Computed values

AsMgPt (#216)
functional: PBEsol
DOS near E_F (about ±0.4 eV): 0.427 states/eV per atom